DFT results

HSE06 on r2SCAN geometries run on InGaZnO₄ in the amorphous state, O atom (bonded to 2 Ga and 1 Zn; 2.71 Å from the defect) at interstitial H (charge -1; as H on metal; nearest metals Ga at 1.9 Å, In at 1.9 Å, Ga at 3.2 Å, Ga at 3.2 Å and Ga at 3.4 Å) (remark: such values missed their lab check; a learned potential made the glass; usually not the lowest form at this charge; includes a lasting rearrangement of the glass) finished: ¹⁷O quadrupolar coupling constant C_Q = 5.25 MHz